DFT results

crystal	space group	system	theory	remark	result
the reaction Mo(acac)3* → Mo(acac)2* + acac* on Mo(110) precovered with 1.1 acac per nm²	-	1.75 nm² cell, acac: acetylacetonate	r2SCAN+rVV10//rev-vdW-DF2	the same calculation in rev-vdW-DF2 missed its lab check on clean surfaces' barriers; the barrier may be far too high, as the path may not begin at the reactant's lowest pose; the layer rearranges into a higher form than its reference, and a lower one may exist; close to its periodic image, so may depend on the cell's size; the search may have missed a lower arrangement of the layer; no saddle, and the path may rise further	energy of the proposed path's top relative to the gas-phase reactant -5.88 eV
β-Ga2O3	C2/m	Pb replacing Ga, q = +1 defects on Ga(oct) sites at 1E20/cm³, excl. free-carrier scattering	PBEsol (partly with r2SCAN force constants) + T-matrix and Boltzmann transport	the same calculation in r2SCAN missed its lab check on dopants that give free carriers; the defect's scattering is probably a little low	mean phonon-defect scattering rate (1.5 THz) 7.8 ns⁻¹; mean phonon-defect scattering rate (2 THz) 85 ns⁻¹; mean phonon-defect scattering rate (3 THz) 88 ns⁻¹; mean phonon-defect scattering rate (4 THz) 62 ns⁻¹; mean phonon-defect scattering rate (6 THz) 66 ns⁻¹
m-HfO2	-	H interstitial defect complexed with Ca replacing Hf, charge 0, spin 1/2, about C1 symmetry, nucleus: Hf with 7 O at 2.05 to 2.28 Å, 2.12 Å from the atom with the most spin	DD-PBE0 on HSE06 geometries	this charge is never the stable one	net spin on the atom (in its Voronoi cell) -0.007 electrons
HfF4(100)	-	ligand transfer F* + CCl4 → Cl* + CFCl3, which hands Cl to a top Hf atom (originally bonded to 6 F), 1.52 nm² cell	HSE06-D3(BJ)//r2SCAN+rVV10	not checked against measurements	energy of the most strongly bound state found (relative to the separated reactants) -0.47 eV; reaction energy (from the most strongly bound state found to the separated products) 0.44 eV
amorphous In-Zn oxide (In:Zn = 1:5)	-	O atom (bonded to 1 In and 3 Zn; to 2 In and 2 Zn without the defect; 2.80 Å from the defect) at an O vacancy holding one H (charge -1; as H on metal; the missing O was bonded to 2 In and 1 Zn; nearest metals In at 1.7 Å, Zn at 1.8 Å, In at 2.6 Å, Zn at 2.8 Å and In at 3.0 Å)	LAK on r2SCAN geometries	such values missed their lab check; a learned potential made the glass; it may ionize in a larger cell; metals trap two of the electrons, and in HSE06 such forms are almost never as stable as charge +1	quadrupole coupling C_Q of ¹⁷O 2.15 MHz
Ir(100) with adsorbed CH3CH2C(O)CHCCCH	-	-	rev-vdW-DF2	-	shortest bond from adsorbate C to surface Ir 2.03 Å; shortest bond from adsorbate O to surface Ir 2.00 Å; longest C-C bond length within the adsorbate 1.53 Å; C-O bond length within the adsorbate 1.37 Å
monoclinic (P21/c) HfO2 with Ca on 6.25% of the cation sites and compensating vacancies on 3.12% of the O sites	-	clamped to the polar phase's (001) plane at 0% biaxial strain, in its own lowest orientation, one quasi-random Hf30Ca2O62 cell	HSE06 on r2SCAN+rVV10 geometries	not checked against measurements	highest filled level relative to the polar Pca21 film's (aligned at the anions) -0.05 eV; lowest empty level relative to the polar Pca21 film's (aligned at the anions) -0.08 eV
cubic Ni	Fm-3m	free-standing (100) nanofilm (thickness 1.73 nm), 10-layer slab	GGA-PBEsol	a lower magnetic state may have been missed	density of states at the Fermi level 1.69 states/(eV atom)
amorphous multicomponent oxide with In, Ga and Zn cations in a mole ratio of 1:1:2	-	O atom (bonded to 1 Ga and 2 Zn; 2.90 Å from the defect) at an O vacancy holding two H (charge +2; as one H on metal and a hydroxyl; the missing O was bonded to 1 Ga and 2 Zn; nearest metals Ga at 1.9 Å, Zn at 2.0 Å, Zn at 2.5 Å, Ga at 3.3 Å and Zn at 3.4 Å)	r²SCAN	such values missed their lab check; a learned potential made the glass	quadrupole coupling C_Q of ¹⁷O 4.16 MHz; field-gradient asymmetry η 0.48
water-induced Si–O bond rupture in a low-κ organosilicate modeled as a Si(CH3)2F-OSiH3 cluster in aqueous solution	-	model with 3 extra explicit waters, reacting associatively in pure water	ωB97M-V/C-PCM//B3LYP-D4	this method missed its lab check; no saddle was found, so a constrained structure stands in for it; in ωB97M-V/SMD it lies below a neighboring minimum, so is no barrier from that side	Gibbs energy of the first transition state relative to the separated reactants (Si-O forms, 25 °C) 95.0 kJ/mol
alpha-Al2O3	R-3c	F on O's site next to interstitial H, net spin 1 μB at charge -1 and 0 μB at charge -2, in a metastable form at charge -1	HSE	one charge is never the lowest (negative U); it has rearranged away from the named sites; such barriers missed their lab check, and real ones can be far lower	classical capture barrier from the configuration-coordinate curves (electron capture at charge -1) 0.16 eV; Marcus capture barrier (electron capture at charge -1) 0.14 eV
trigonal Al3 Ni2	P-3m1	Pt diffusing by the vacancy mechanism, substitutional on the Al site, paired with an Al vacancy, chemical potentials limited by the elemental phases or spontaneous vacancy formation, competing compounds neglected	optB86b-vdW on r2SCAN geometries	the same calculation in r2SCAN missed its lab check; an upper bound; diffusion in real samples may be far faster	activation energy of diffusion with equilibrium vacancies (Ni-rich) 2.82 eV; activation energy of diffusion with equilibrium vacancies (Al-rich) 3.85 eV
second intermediate in the aqueous cleavage of the Si-N bond of Si(CH3)2(NH2)-NHSiH3 (a cluster model of SiCN) by two HF	-	3 further explicit waters, etchant at 1 mol/L, its parts already together, associative path; at this point: adduct	ωB97M-V/SMD//B3LYP-D4	-	Si-N Wiberg bond order (bond to the leaving group) 0.43; intrinsic atomic orbital charge on the central Si 1.65 e; intrinsic atomic orbital charge on the leaving N -0.95 e; Si-F Wiberg bond order (new bond) 0.58
In-Zn-O in the amorphous phase (In:Zn at. ratio 1:3)	-	O atom (bonded to 1 In and 3 Zn; 3.35 Å from the defect) (the higher in coupling of 2 such) at an O vacancy holding one H (charge -1; as H on metal; the missing O was bonded to 1 In and 3 Zn; nearest metals Zn at 1.5 Å, Zn at 1.9 Å, In at 2.2 Å, Zn at 2.7 Å and Zn at 2.9 Å)	LAK on r2SCAN geometries	such values missed their lab check; a learned potential made the glass; it may ionize in a larger cell; metals trap two of the electrons, and in HSE06 such forms are almost never as stable as charge +1	quadrupole coupling C_Q of ¹⁷O -2.39 MHz
initially clean Si(100)-p(2×2) (asymmetric dimers) with 6.8 HBr/nm² added	-	recoil ejection of SiBr3(SiH) from the surface, SiBr3(SiH) group with 2 Si–Si bonds to the solid and its Si at 3.10 Å below the outermost atom, launched as a whole along the outward normal, 1.18 nm² surface cell, T = 0 K	RPBE on r2SCAN geometries	the same calculation in r2SCAN missed its lab check on differences between elements' cohesive energies	frozen-atom removal energy (to take neutral SiBr3(SiH) far away with every atom frozen) 3.07 eV
C-segregated Cu(111)/W(110) coincidence interface	-	A = 1.11 nm² per solute, coincidence lattice of 10:8 surface meshes, azimuthal rotation 5.3°, W strained by -0.3% and -2.3%	r²SCAN	not checked against measurements; an idealized interface, with no sites tried inside the W	segregation energy from an interstitial site in bulk Cu (negative if bound) (most stable site) -1.92 eV
bare Pt(111) slab	-	surface Pt atom (bonded to H and 9 Pt, and to As of the adsorbate; 0.1 Å above the adsorbate-free surface's top heavy atom) beside reacted AsH3 (split into As (on Pt) and 3 × H (on Pt)), coverage = 0.94/nm2	r2SCAN+rVV10	other products may be lower	bond length Pt-H 1.90 Å; shortest bond length Pt-Pt 2.80 Å; longest bond length Pt-Pt 2.87 Å; bond length Pt-As (to the adsorbate) 2.40 Å
SiH2Cl2* → SiH2Cl* + Cl* on Si-terminated NbSi2(10-12) with 9.1 Cl nm⁻² preadsorbed	-	in-plane cell area 1.53 nm²	harmonic transition-state theory on rev-vdW-DF2	this method missed its lab check on clean surfaces' barriers; the surface itself rearranges; the layer rearranges into a lower form than its reference; an adsorbed state may be short-lived; it may split as it lands; the layer has a lower arrangement that the search missed; counts from the reactant's rearranged layer; the top may be too high, as its layer is in a higher form than the reactant's; the search may have missed a lower arrangement of the layer; may include a further rebuilding of the surface; only an estimate, as no saddle converged	log10 of the forward rate constant in s⁻¹ (200 °C) -7.8; log10 of the forward rate constant in s⁻¹ (300 °C) -4.7; log10 of the forward rate constant in s⁻¹ (400 °C) -2.5
acid dissociation [La(NO3)(H2O)7]²⁺ ⇌ [La(NO3)(OH)(H2O)6]⁺ + H⁺ in water	-	ligand, in any protonation state: nitrate	ωB97M-V/SMD//B3LYP-D4 with 12 explicit outer waters	this method missed its lab check; the method's mean absolute error on like measurements is 1.6 log units	pKa at 25 °C 10.6; standard Gibbs energy of reaction at 25 °C 60.3 kJ/mol
Ni substituting for Ru at the Σ9 (221)[1-10] symmetric tilt grain boundary in CsCl-type RuAl	-	3.75 solute atoms per nm²	PBEsol + Landauer transport	the same calculation in r2SCAN missed its lab check on pure metals' clean boundaries; the solute hardly binds there; the solute's site lies off the boundary plane; may not be converged	specific resistance added to the clean boundary's 0.424 fΩ m²; specific resistance 1.24 fΩ m²; mean electron reflection probability 63.2 %; Landauer conductance per area 0.5083 ×10¹⁵ S/m²
hexagonal GaN	-	Mn replacing Ga complexed with Ca replacing Ga, charge +1, spin 1, about Cs symmetry, nucleus: Ga with 4 N at 1.88 to 2.08 Å, 3.31 Å from the atom with the most spin, mean of 2 alike	PBEsol on HSE06 geometries	the isotropic part lacks core polarization	isotropic ⁶⁹Ga hyperfine coupling a 24.0 MHz; axial ⁶⁹Ga hyperfine coupling b (A∥ = a + 2b) 1.73 MHz
bare TiN(100) surface	-	ordered monolayer of the amine C10H6F17N (R-NH2 → RNH2*, R = 1H,1H,2H,2H-perfluorodecyl), packing density 3.74 molecules/nm², 2 per supercell	rev-vdW-DF2	this kind of calculation missed its lab check	monolayer thickness (from the uncoated surface's top atom to the molecules', not counting H) 15.1 Å
low quartz (SiO2)	-	K interstitial defect complexed with Mg replacing Si, charge state 0, total spin 1/2, approximate point group C1	r2SCAN on HSE06 geometries	HSE06, which gave the structure, may spread the hole too far	net spin on all the K atoms 0.01 electrons; net spin on all the Mg atoms -0.01 electrons; net spin on all the O atoms 1.00 electrons; net spin on all the Si atoms 0.00 electrons
Ga-Zn-O in the amorphous phase (Ga:Zn at. ratio 5:1)	-	O atom (bonded to 3 Ga; 2.56 Å from the defect) at interstitial H (charge -1; as H on metal; nearest metals Ga at 1.5 Å, Ga at 2.7 Å, Ga at 2.8 Å, Ga at 3.2 Å and Zn at 3.4 Å)	LAK on r2SCAN geometries	such values missed their lab check; a learned potential made the glass; usually not the lowest form at this charge	quadrupole coupling C_Q of ¹⁷O 6.54 MHz